c-silicon, B_{Si}-Li_{i} pair, lowest-energy structure taken separately for each charge by DD-r2SCAN => lowest eigenvalue of the elastic dipole tensor in charge state 0 (positive for lattice expansion) -8.4 eV, second-largest principal component of the elastic dipole tensor for charge state 0 (positive if the defect expands the lattice) -6.3 eV, largest principal value of the elastic dipole tensor in charge state 0 (positive for lattice expansion) -6.3 eV
otherwise H-covered Si(001)-(2×1) with SB steps (rebonded), reaction Br* + H* → HBr(g) (recombinative desorption) at the two atoms of the upper terrace's last dimer (Ge-Br and Ge-H), 4.73 nm² supercell by RPBE//r2SCAN+rVV10 (remark: r2SCAN+rVV10 missed its lab check on barriers; a lower path may exist; the saddle may be that of another motion) => activation energy E_a 1.73 eV, E_a,rev (from adsorbed products) 0.00 eV, effective energy barrier including the desorption step (largest climb from any state to any later state) 1.73 eV
3C-SiC (F-43m) with Bi on 3.7% of the Si sites (1.8×10²¹ cm⁻³), periodic array of neutral dopants, at the undoped r2SCAN lattice, no spin-orbit coupling by LAK on r2SCAN geometries (remark: the same calculation in HSE06 missed its lab check) => electron effective mass from the plasma frequency (undoped host, rigid bands, same n) 0.388 m0, unscreened plasma energy of the undoped host in the rigid-band approximation at the same electron concentration 2.52 eV
bare Co(0001), O atom (bonded to H and C, and to Co of the surface) of intact adsorbed iPrOH, coverage 1.19 per nm² by PBEsol ΔSCF on r2SCAN+rVV10 geometries (remark: the hole is probably overscreened in this small cell) => BE(O 1s) relative to the Fermi edge with single-line experimental calibration 532.74 eV
a single Cu adatom on one layer of pseudomorphic Zn on Cu(111) by transition-state theory on r2SCAN+rVV10 (remark: not checked against measurements; the added element's arrangement is assumed; only a scale, as the barrier is under 3 kT) => single-path hopping rate in the most favourable direction at 25 °C 1e+12 s⁻¹, single-path hopping rate in the most favourable direction at 100 °C 1.2e+12 s⁻¹, single-path hopping rate in the most favourable direction at 250 °C 1.3e+12 s⁻¹, single-path hopping rate in the most favourable direction at 400 °C 1.4e+12 s⁻¹
gas-phase association complex of HfCl4 and Si(OH)2(OSiH3)2 preceding formation of Hf(OSi(OH)(OSiH3)2)Cl3 with loss of HCl, singlet; second reactant: a molecular model of a geminal silanol; surface modeled: silica by ωB97X-D3(BJ) => S_rel (298 K, 1 bar, separated reactants as zero) -208.5 J/(mol K), Hf–O distance for the extra bond between the two reactants 2.37 Å, Mayer bond order of the extra hafnium–oxygen bond connecting the two reactant fragments 0.30, net Hirshfeld charge on the first reactant moiety -0.28 e
the reaction SiCl2CH2CHCH2* → SiClCH2CHCH2* + Cl* on Si-terminated CoSi2(111) by optB88-vdW//rev-vdW-DF2 (remark: the same calculation in rev-vdW-DF2 missed its lab check) => activation energy from the adsorbed reactant 0.40 eV
gas-phase dissociative ionization e⁻ + GaH(OEt) → GaH⁺ + OEt + 2 e⁻ by CCSD(T)//ωB97X-D3(BJ) (remark: not checked against measurements; a structure keeps a stray imaginary mode) => 0 K thermochemical limit for the reaction 10.85 eV
a-InZnO (In:Zn = 1:1), Zn atom (bonded to 4 O; to 5 O without the defect; 2.93 Å from the defect) at interstitial H (charge -1; as H on metal; nearest metals In at 1.8 Å, Zn at 1.9 Å, In at 2.5 Å, In at 2.8 Å and Zn at 2.8 Å) by r²SCAN (remark: not checked against measurements; a learned potential made the glass; usually not the lowest form at this charge; without the cell's charged background, about 0.2 eV higher per unit of positive charge; with the core hole its sign may differ) => Zn 1s binding energy shift in the initial-state approximation, relative to the Zn mean in the pristine film 0.03 eV, defect-induced initial-state shift in the Zn 1s binding energy of the same atom 0.32 eV
4H-silicon carbide, point defect Fe_{Si}, 4H, hexagonal silicon site, neutral charge state, defect density 1e20 cm⁻³ by HSE06 (partly with r2SCAN force constants) + T-matrix and Boltzmann transport (remark: the same calculation in r2SCAN missed its lab check; from a small supercell, whose images affect the defect strongly) => κ_lat perpendicular to c at 300 K 282 W/m-K, κ_ph(300 K) along c 247 W/m-K
amorphous Al2O3 surface with F at an areal density of 7.2 atoms/nm², surface Al atom (bonded to 3 O and F, and to C of the adsorbate; 1.4 Å below the adsorbate-free surface's top heavy atom) beside reacted GaMe3 (split into C2H6Ga (on F) and CH3 (on Al)), adsorbate coverage of 0.90 per nm² by PBEsol ΔSCF on r2SCAN+rVV10 geometries (remark: its lab check passed, but had no case like this; one small patch, and a learned potential made the glass; the surface is metastable, as it has a lower form; its calibration, in a metal, may not carry over; other products may be lower) => Al 2p3/2 XPS peak position on a binding-energy scale zeroed at the adsorbate-free surface's vacuum level and calibrated with one measured line 80.73 eV
germanium (100)-(2×1) surface with one OH group and one hydrogen atom per dimer and the groups lined up on one side of the row, band of the skeletal bend at Mo bonded to Cl and three O (the higher in wavenumber of 2 such; one mode per cell) at the reacting site after the step O-H* + MoO2Cl2 → O-MoO2Cl* + HCl, 1.3 nm² surface cell by PBEsol (remark: the product may have lower forms) => harm. freq. 356 cm⁻¹
hydroxylated monoclinic HfO2(-111), with 2.3 terminal OH and 2.3 bridging OH per nm², reaction O-H* + AlMe2Cl → O-AlMeCl* + CH4 (first ligand exchange), cell area 1.31 nm² by r2SCAN+rVV10 (remark: charges from the smooth valence density) => QTAIM charge on the reacting H atom at the transition state 0.52 e, QTAIM charge on the reacting Al atom at the transition state 2.41 e, QTAIM charge on the reacting C atom at the transition state -0.58 e
single oxygen vacancy near the interface between (100)-oriented orthorhombic Hf0.5Zr0.5O2 and the amorphous SiO2 beneath it, 0.3 Å into the orthorhombic Hf0.5Zr0.5O2 from interface 1, total charge 0, reaction: the O vacancy + H2 → 2 H on its cations by RPBE (remark: one path at one site in one model; the bonds that change differ from those named; the reactants have a lower arrangement; not checked against measurements) => forward barrier height 1.03 eV, ΔE_rxn -0.63 eV
amorphous Ga2O3, Ga atom (bonded to 4 O; 2.65 Å from the defect) at interstitial H (charge -1; as a hydroxyl; nearest metals Ga at 2.5 Å, Ga at 2.5 Å, Ga at 2.6 Å, Ga at 2.7 Å and Ga at 2.7 Å) by LAK on r2SCAN geometries (remark: such values missed their lab check; a learned potential made the glass; metals trap two of the electrons, and in HSE06 such forms are almost never as stable as charge +1; includes a lasting rearrangement of the glass; the sign means little, as η is near 1) => ⁷¹Ga quadrupolar coupling constant C_Q -12.0 MHz
SiO2 (amorphous, low density), one Xe atom by transition-state theory on r2SCAN on r2SCAN+rVV10 geometries (remark: not checked against measurements; the glass is a bond-switching model; may hold only below about 10^4 Pa; uncertain by an order of magnitude or more; a real film may be far more permeable; in some cells the top is approximate, as no saddle converged) => lg P at 25 °C (permeability P in mol/(m·s·Pa), dilute permeant, median over 5 cells) -26.9
TaSi2 in the amorphous state, melt-quenched, frozen ions by PBEsol + Kubo-Greenwood (remark: the same calculation in r2SCAN missed its lab check on glasses; such Si-rich glasses come out far too low; a learned potential made the glass) => residual resistivity 179 micro-ohm cm
gas-phase dissociation AsMe2(SMe)⁺ → AsMe2⁺ + SMe by ωB97M-V//ωB97X-D3(BJ) (remark: not checked against measurements) => dissociation energy (T = 0 K) 2.42 eV
Si3N4, recoiling N atom, β-Si3N4 structure, on a threefold axis, bonded to 3 Si, 182-atom cell at 0 K, kicked along [-0.17 -0.01 0.19 -1], 70° from pointing at a bonded neighbour, on a line that passes 1.2 Å from the N atom 3.8 Å ahead, one trajectory after a recoil of 15.7 eV by PBEsol on r2SCAN geometries (remark: not checked against measurements) => highest potential energy of any trajectory frame, referenced to the ideal crystal 12.22 eV
gas-phase dissociative electron attachment e⁻ + LaH(vinyl)2 → La(vinyl)2 + H⁻ by B2GP-PLYP-D3(BJ)//ωB97X-D3(BJ) (remark: not checked against measurements) => 0 K thermochemical limit for the reaction 2.35 eV
the second transition state in the aqueous cleavage of the Si-H bond of Si(OH)2F-H by F⁻, 3 further explicit waters, etchant at 1 mol/L, associative path; at this point: Si-H breaks by B3LYP-D4/C-PCM => Si–H distance to the leaving group 2.449 Å, magnitude of the imaginary frequency ν‡ 311 cm⁻¹
strained SiO2 etching by OH⁻(aq) (ring cluster Si(OH)2O(SiH2O), Si-O bond broken at Si(OH)2-O), 1 M etchant, 3 more waters treated explicitly, associative channel by LC-ωPBE-D3(BJ)/SMD//B3LYP-D4 (remark: this method missed its lab check; in ωB97M-V/SMD it lies below a neighboring minimum, so is no barrier from that side) => ΔG_TS1 relative to the sum of the isolated reactants (Si–O bond making, T = 25 °C) 11.9 kJ/mol, relative free energy of TS3 (2 H transfers, 25 °C, isolated reactants = 0) 7.1 kJ/mol
amorphous phase of Si4O5N2, one Cl2 molecule, bottleneck of one simulation cell, ring of 6 Si + 3 N + 3 O, centred 1.85 Å from the closest atom of the pristine glass, closest contact Cl···Si 2.66 Å by r2SCAN on r2SCAN+rVV10 geometries (remark: not checked against measurements; a learned potential made the glass; for the intact gas, which may also react with the glass) => permeation barrier (highest point on the lowest-barrier path through the glass, relative to the free gas) 3.20 eV, diffusion activation energy E_D (maximum along the most favourable pathway through the glass, measured from the most stable site) 3.21 eV
amorphous In-Ga oxide (In:Ga = 1:1), O atom (bonded to 1 In and 2 Ga at 1.84 to 2.17 Å), defect-free, quenched sample 3 by LAK on r2SCAN geometries (remark: such values missed their lab check; a learned potential made the glass) => ¹⁷O quadrupolar coupling constant C_Q 4.07 MHz